r²SCAN predicts that tetragonal RbNdTa$_{2}$O$_{6}$ (space group P4/mmm) has an enthalpy of formation of -2.9 eV per atom.
r²SCAN+rVV10 predicts that triclinic W$_{4}$Sb$_{2}$Se$_{11}$ (space group P1) has an average volume per atom of 25 Å3/atom.
r²SCAN+U gives KBaMnFeVO5(PO4) (space group C2/m) a maximum local magnetic moment of 4.11 μB, a magnetization of 0.00 T and a lowest energy among non-FM spin configurations, referenced to FM of -45 meV per magnetic atom.
r²SCAN+U predicts that Ga3VO6 (space group P-1) has an enthalpy of formation of -2.3 eV per atom.